First-principles data

wurtzite ZnO (space group P63mc), Cu on Zn's site, charge 0, spin 1/2, about Cs symmetry by HSE (remark: its structure isn't quite that of the measured centre) → total spin-up minus spin-down population of the Cu atoms 0.81 electrons, total spin-up minus spin-down population of the O atoms 0.18 electrons, total spin-up minus spin-down population of the Zn atoms 0.01 electrons
monoclinic ZrHfO4 (space group Pc, #7), Cu at the Hf position, polar orthorhombic phase, Hf and Zr in alternate (001) planes, charge -1, spin 1, about C1 symmetry by DD-PBE0 on HSE06 geometries → total spin-up minus spin-down population of the Cu atoms 1.00 electrons, total spin-up minus spin-down population of the Hf atoms 0.00 electrons, total spin-up minus spin-down population of the O atoms 1.00 electrons, total spin-up minus spin-down population of the Zr atoms 0.00 electrons